Simulation summary

We ran r²SCAN+rVV10 on an isolated Al adatom on Al(111) with 0.25 ML of W substituted into the surface layer (remark: this method missed its lab check on metal adatoms; the added element's arrangement is assumed) and found that its adsorption energy relative to the free atom (negative = bound) is -3.026 eV.